r²SCAN predicts that monoclinic SrPt4P6 [C2/c] has a density of 9.15 g/cm³, an energy above competing phases of -25 meV/atom and a cohesive energy of 5.01 eV/atom.